Simulation summary

Calculations on the band of the Si-O stretch of O bonded to Hf and Si (mixed with the Hf-O stretch of O bonded to Hf and Si; one mode per cell) at the reacting site after the step Hf-O-H* + AlMe3 → Hf-O-AlMe2* + CH4 (earlier: HfCl4 binds at O-H and loses Cl as HCl, then H2O replaces the grafted group's Cl with OH, releasing HCl (three times)) on α-cristobalite SiO2(101) surface with 4.9 single silanol groups per nm² (cell covering 1.6 square nanometres) with DFT-PBEsol (remark: not checked against measurements; the product may have lower forms; rough, from few k-points) yield an IR intensity per cell summed over both in-plane directions of 100 km/mol. With RPBE//rev-vdW-DF2, we obtain for formation of cyclo[CCHCHCHCH]* and O* from cyclo[CCHCH(O)CHCH]* on the Pt(111) facet (remark: not checked against measurements) a reaction energy at infinite separation of the adsorbed species of 0.03 eV. With DFT-PBEsol, we obtain for the Sn_3 cluster on H-terminated 4H-SiC(0001) (one H per top-layer Si atom) (most favorable adsorption geometry found, cluster unreacted with the surface) (remark: the same calculation in r2SCAN+rVV10 missed its lab check) an Eb = [n E_adatom/slab − E_cluster/slab − (n − 1) E_slab]/n of 1.60 eV and an energy to remove one atom from the cluster as an isolated adatom of 2.74 eV. With r2SCAN ΔSCF, we obtain for an O atom (of a hydroxyl; neighbours Ga at 1.96 Å (which has 4 O), Ga at 2.23 Å (5 O), In at 2.38 Å (6 O); H at 0.970 Å; 0.97 Å from the defect) at an O vacancy holding two H (charge +2; as one H on metal and a hydroxyl; the missing O was bonded to 3 Ga; nearest metals Ga at 1.8 Å, Ga at 2.3 Å, Ga at 2.7 Å, Ga at 3.0 Å and Ga at 3.0 Å) in amorphous oxide of In and Ga in the atomic ratio 1:2 (remark: a learned potential made the glass; without the cell's charged background, about 0.2 eV higher per unit of positive charge) an O 1s XPS binding energy shift vs. the mean over O atoms in the defect-free film of 1.41 eV. Calculations on vacancy-mediated migration of Y in MoSi2 (moly disilicide) [I4/mmm] (substituting for Mo, as a complex with a vacant Mo site) with optB86b-vdW on r2SCAN geometries (remark: not checked against measurements; an upper bound; activation energies built on it missed their lab check) yield an in-plane migration barrier, (001) plane of 5.47 eV, an Em (3D), upper bound of 8.18 eV and a highest saddle-point energy for solute jumps, relative to the most stable solute–vacancy pair of 5.47 eV. Calculations on a single adatom of Ag at a step of type A (square microfacet) on Pd(111) with transition-state theory on r2SCAN+rVV10 with PBEsol's prefactor (remark: this method missed its lab check on barriers; the slab's magnetism may be an artefact) yield a hopping rate per path for step descent at 25 °C of 11000 s⁻¹, a hopping rate per path for step descent at 100 °C of 470000 s⁻¹, a hopping rate per path for step descent at 250 °C of 3.5e+07 s⁻¹ and a hopping rate per path for step descent at 400 °C of 3.7e+08 s⁻¹. With rev-vdW-DF2, we obtain for the reaction Al(CH3CH(CH2)CH3)Cl* → Al(CH3CH(CH2)CH3)* + Cl* on Al-terminated NiAl(100) a r(Al···Cl) of the scissile bond in the transition structure of 2.96 Å, a TS imaginary mode frequency with a frozen slab (absolute value) of 83 1/cm and a change in forward activation energy on including zero-point energy of -0.01 eV. Calculations on the band of the Hf-O stretch of O bonded to C and Hf (mixed with the O-C stretch of CH3 bonded to O; 2 modes per cell) at the reacting site after the step Si-H* + Hf(OMe)4 → Si-Hf(OMe)3* + MeOH on Si(100)-(2×1), with one H on each dimer atom (1.2 nm² cell) with rev-vdW-DF2 (remark: the product may have lower forms) yield an intensity-weighted average harmonic wavenumber of 486 1/cm. Calculations on a pair made of O at a substitutional site and O at a substitutional site in diamond (carbon) (charge +1, Cs symmetry, atom: the defect's O with the shorter distance to its nearest C, with 2 C as neighbours) with RPBE at r2SCAN's lattice yield a highest local vibrational mode (LVM) frequency with only this atom allowed to move (96-site supercell, single-k-point sampling) of 826 1/cm. Calculations on Mg on Ga's site next to S on O's site in beta-Ga2O3 [C2/m] (charge +3, at a 6-fold site of Ga and a 3-fold site of O, C1 symmetry, local vibrational mode: the highest of 2, mainly a stretch of O-S) with PBEsol at r2SCAN's lattice (remark: its lab check passed, but had no case like this; may lie within the host's longitudinal optical band) yield a harmonic frequency ω of 829 1/cm. Calculations on an O atom (bonded to 1 Ga and 3 Zn; 3.11 Å from the defect) at interstitial H (charge -1; as a hydroxyl; nearest metals Zn at 2.4 Å, Zn at 2.5 Å, Zn at 2.5 Å, Zn at 2.8 Å and Zn at 3.1 Å) in amorphous oxide of Ga and Zn in the atomic ratio 1:5 with DFT (r2SCAN) (remark: such values missed their lab check; a learned potential made the glass; it may ionize in a larger cell; metals trap two of the electrons, and in HSE06 such forms are almost never as stable as charge +1; the sign means little, as η is near 1) yield a C_Q (e²qQ/h) of ¹⁷O of 1.70 MHz and a quadrupolar asymmetry of 0.96. With r2SCAN on r2SCAN+rVV10 geometries, we obtain for 2H-MoSe2:Br (P63/mmc, [Br] = 3.2×10²⁰ cm⁻³, 1% of Se sites) (bulk layered material, ordered neutral dopants, lattice constants fixed at pristine r2SCAN+rVV10 values, SOC neglected) (remark: the same calculation in HSE06 missed its lab check) a m*_opt (undoped host, rigid bands, same electron concentration) of 0.638 m_0 and an unscreened plasma frequency ħω_p (rigid-band model of the undoped host, same electron density) of 0.835 eV. Calculations on P21/c Hf0.25Zr0.75O2 with 3.12% of the cations replaced by Si (fully relaxed, single Zr24Hf7SiO64 SQS) with DFT-PBEsol (remark: not checked against measurements) yield a total energy difference with respect to the polar Pca2_1 polymorph of -49.3 meV per formula unit. Calculations on a surface Ta atom (bonded to 10 Ta, and to F and Cl of the adsorbate; level with the adsorbate-free surface's top heavy atom; one of 2 alike) beside reacted ClF3 (split into Cl (on Ta) and 3 × F (on Ta)) on bare Ta(110) (coverage 0.81 per nm²) with r2SCAN on r2SCAN+rVV10 geometries (remark: other products may be lower) yield a Q_Bader of Ta (ground state) of 0.34 e, a Bader charge of Ta with the core hole (hole charge included) of -0.33 e and a highest minus lowest initial-state Ta 4f7/2 core-level shift (CLS) among like atoms of 0.08 eV. Calculations on a substitutional Os impurity at the Pt site in PtAl2 (platinum dialuminide) [Fm-3m] (chemical potentials bounded by the elemental phases or spontaneous vacancy formation, competing compounds not considered) with RPBE on r2SCAN geometries (remark: not checked against measurements) yield a defect formation energy of dissolved Os, Pt-rich chemical potentials, bulk Os reference of 2.08 eV and a defect formation energy of dissolved Os, Al-rich chemical potentials, bulk Os reference of -0.56 eV. With PBEsol on HSE06 geometries, we obtain for a pair made of a substitutional Mn impurity at the Ga site and the Ga vacancy in GaN (gallium mononitride) (charge +1, spin 2, about C1 symmetry, nucleus: Ga with 4 N at 1.93 to 1.96 Å, 6.11 Å from the atom with the most spin) (remark: a state with opposed spins is lower; the ground state is unsure; the isotropic part lacks core polarization) an isotropic hyperfine parameter a(⁶⁹Ga) of -19.4 MHz and a dipolar hyperfine coupling T(⁶⁹Ga) (A∥ = A_iso + 2T) of 0.06 MHz. With r2SCAN on HSE06 geometries, we obtain for a pair made of a substitutional Ba impurity at the Hf site and interstitial H in monoclinic hafnium(IV) oxide [P21/c] (charge 0, spin 1/2, about C1 symmetry, nucleus: Ba with 8 O at 2.39 to 3.22 Å and 1 H at 2.95 Å, part of the defect, 4.43 Å from the atom with the most spin) (remark: this charge is never the stable one) a quadrupole coupling constant eQV_zz/h of ¹³⁷Ba of -128 MHz and a net spin within the atom's Voronoi cell of 0.024 electrons. Calculations on Sr-substituted InGaZnO4 (R3m, 11.1% of the Zn sublattice, 1.4×10²¹ cm⁻³) (crystal with separate Ga and Zn layers, neutral dopants in a periodic supercell, undoped r2SCAN lattice parameters, without SOC) with HSE06 on r2SCAN geometries (remark: not checked against measurements) yield a number of free charge carriers in the host bands per impurity atom of 0.00, a computed energy gap of the pure host crystal of 2.995 eV and a computed energy gap between the highest occupied and lowest unoccupied bands of the doped cell on the k-point mesh of 3.138 eV. Calculations on the reaction SH* → S* + H* (decomposition of an adsorbed fragment; the group's H moves to a surface As atom that is three or more bonds from its site, and its S atom bonds to a surface In atom that is two bonds from its site) at two bonded surface atoms (In-SH and As-H) on otherwise clean (110)-oriented InAs surface (cell cross-section 1.57 nm² parallel to the surface) with rev-vdW-DF2//r2SCAN+rVV10 (remark: not checked against measurements) yield an energy of the products relative to the reactants of 0.83 eV and an energy of reaction to the product, lowest-energy site found of 0.69 eV. With hybrid DFT (HSE06), we obtain for a pair made of an As antisite on the Ga site and interstitial H in GaAs (gallium monoarsenide) (charge 0, spin 1/2, about C3v symmetry, nucleus: As with 3 Ga at 2.43 Å, 4.06 Å from the atom with the most spin) (remark: this charge is never the stable one) a net spin within the atom's Voronoi cell of 0.068 electrons, a s-orbital spin population in the atom's PAW sphere of 0.005 electrons and an integrated p spin density inside the atomic PAW sphere of 0.029 electrons. With DFT (r2SCAN), we obtain for ZrN (zirconium(III) nitride) [Fm-3m] (relaxed [100] tensile loading at a fixed hydrostatic pressure of 4 GPa, with the pressurized crystal as the stress and strain reference) a Zr-N bond length (most elongated bond of this type) under a tensile strain of 0% of 2.282 Å, a Zr-N bond length (most elongated bond of this type) under a tensile strain of 1% of 2.305 Å, a Zr-N bond length (most elongated bond of this type) under a tensile strain of 2.5% of 2.339 Å, a Zr-N bond length (most elongated bond of this type) under a tensile strain of 5% of 2.396 Å and a Zr-N bond length (most elongated bond of this type) under a tensile strain of 7.5% of 2.453 Å. Calculations on the homogeneous gas reaction in which RuCl2(CO)2 oxidatively adds HI to afford RuHCl2I(CO)2 with PW6B95-D3(BJ) on a saddle from the learned potential OrbMol-v2 (remark: not checked against measurements; DFT didn't confirm this saddle) yield an electronic energy of the transition state for step 2 of 2 on the singlet pathway relative to the separated reactants of 32.8 kJ/mol. With RPBE at r2SCAN's lattice, we obtain for a pair made of a substitutional Al impurity at the Zn site and a substitutional Cu impurity at the Zn site in ZnO (zinc monoxide) (charge 0, C1 symmetry, local vibrational mode: the 2nd highest of 7, mainly a stretch of O-Al) (remark: its lab check passed, but had no case like this; the structure may be metastable in r2SCAN) a harmonic frequency ω of 687 1/cm. With r2SCAN ΔSCF on r2SCAN+rVV10 geometries, we obtain for an N atom (bonded to 2 C and Hf) of intact adsorbed HfCp(NMe2)3 on clean Ir(111) surface (adsorbate coverage of 0.98 per nm²) (remark: not checked against measurements; partly dissociated, with a bond stretched by over 18%; the hole is probably overscreened in this small cell; a charge-transfer final state, so the main line may lie higher) a core-level N 1s binding-energy shift (relative to N bonded to 2 C and Hf in gaseous HfCp(NMe2)3, a mean over 3 such atoms, after adding the adsorbate-free surface's work function) of 0.27 eV and a final-state (screening) part of the N 1s shift (relative to N bonded to 2 C and Hf in gaseous HfCp(NMe2)3, a mean over 3 such atoms, after adding the adsorbate-free surface's work function) of -1.57 eV.